DFT results

transition state for diffusion of O into the Al-terminated θ-CuAl2(001) surface, between the most stable absorbed states of O at depths ≤ 2.15 Å and 2.15–5 Å, at 1.4 atoms/nm²
functional: rev-vdW-DF2
O local-mode frequency, lower of two normal to the migration path, host frozen: 198 cm-1
frequency ν of the stiffer of the two O vibrations perpendicular to the diffusion path, host held fixed: 733 cm-1